The reaction Si-C + HBr → Si-Br + H-C of one molecule with one Si-C bond in non-crystalline SiCN hydrogenated to 39 at.% H (cell formula Si36N22C28H54) (product geometry, one site chosen for a low TS energy (before reaction: bond length 1.92 Å, Si under attack bound to 2 N and 2 C, departing C bound to 1 H and 3 Si at 93°, 102° and 146° from the bond)) was studied in r²SCAN+rVV10 (remark: the glass is a bond-switching model), where its distance of the departing carbon atom from the attacked silicon atom equals 3.12 Å, its interatomic distance from the attacked Si center to the Br of the reacting molecule equals 2.29 Å, its d(Br_molecule–H_transferred) equals 2.57 Å and its distance between the leaving C and the transferred H equals 1.08 Å.